Simulation summary

Formula, Symmetry, Case, Functional, Result
Ti6CoPd, I4/mmm, -, LDA, electronic DOS in a window of about ±0.2 eV centered on the Fermi energy 1.220 states/eV per atom
W2Ti, Cmcm, on the lattice of W2Mo, r2SCAN+SOC, electronic DOS in a window of about ±0.2 eV centered on the Fermi energy 0.872 states/eV per atom
Mo2TiN, P6_3/mmc, -, PBEsol, electronic DOS in a window of about ±0.2 eV centered on the Fermi energy 0.678 states/eV per atom
Cd2SnCuSe4, Imm2, -, r2SCAN+rVV10, electronic DOS in a window of about ±0.2 eV centered on the Fermi energy 0.277 states/eV per atom
BaCaScTiO6, F-43m, on the lattice of BaSrScTiO6, HSE06, electronic DOS in a window of about ±0.2 eV centered on the Fermi energy 0.446 states/eV per atom
tricobalt carbide, R-3c, -, MVS, electronic DOS in a window of about ±0.2 eV centered on the Fermi energy 1.018 states/eV per atom; spin polarization near EF -78.39 %; largest local magnetic moment (spin contribution) 1.406 μB
YOs2Ge2, I4/mmm, -, PBEsol, electronic DOS in a window of about ±0.2 eV centered on the Fermi energy 0.627 states/eV per atom; Voigt–Reuss–Hill shear modulus 64.91 GPa; polycrystalline Young's modulus (Hill) 172.0 GPa; elastic constant C11 240.1 GPa; elastic constant C12 95.76 GPa; elastic constant C13 140.8 GPa
Sc6GaSi, P-6m2, -, TM, electronic DOS in a window of about ±0.2 eV centered on the Fermi energy 1.553 states/eV per atom
FePt2Mn6, C2/m, on the lattice of FePt2Ni6, HSE06, electronic DOS in a window of about ±0.2 eV centered on the Fermi energy 0.345 states/eV per atom; spin polarization near EF -37.07 %; largest local magnetic moment (spin contribution) 3.903 μB
Cu3Se2, R32, at 12 GPa, HISS, electronic DOS in a window of about ±0.2 eV centered on the Fermi energy 0.379 states/eV per atom
SbGaSeTe2, R3m, -, rev-vdW-DF2, electronic DOS in a window of about ±0.2 eV centered on the Fermi energy 0.186 states/eV per atom
Sc2PSe, Pmmn, +1.5% biaxial strain in the (001) plane, r²SCAN, electronic DOS in a window of about ±0.2 eV centered on the Fermi energy 0.355 states/eV per atom; strain energy per atom 5.451 meV per atom; average in-plane stress (σxx + σyy)/2 (tensile > 0) 2.853 GPa
NiSiP2, P-4m2, -1% biaxial strain in the (001) plane, PBEsol, electronic DOS in a window of about ±0.2 eV centered on the Fermi energy 0.361 states/eV per atom; mean magnitude of the group velocity on the Fermi surface 5.277 10⁵ m/s; strain energy per atom 1.145 meV per atom; average in-plane stress (σxx + σyy)/2 (tensile > 0) -1.262 GPa
La2Ni4CoSi3, P-4m2, +3.6% shear strain between [100] and [001], PBEsol, electronic DOS in a window of about ±0.2 eV centered on the Fermi energy 0.906 states/eV per atom; spin polarization near EF -22.93 %; largest local magnetic moment (spin contribution) 1.565 μB; strain energy per atom 4.319 meV per atom; stress in shear 2.452 GPa
AgHfBi2Te4, P2/m, at 2 GPa, optB88-vdW, electronic DOS in a window of about ±0.2 eV centered on the Fermi energy 0.826 states/eV per atom
FePTe4, C2/m, -, rev-vdW-DF2, electronic DOS in a window of about ±0.2 eV centered on the Fermi energy 0.650 states/eV per atom